First-principles data

| Crystal | Symmetry | Method | Energy separation between the spin-up and spin-down valence band maxima [eV] | CBM offset between the two spin channels [eV] |
|---|---|---|---|---|
| C$_{14}$H$_{12}$CuN$_4$O$_4$ | C2/c, monoclinic | r²SCAN+rVV10 | 0.61 | 0.71 |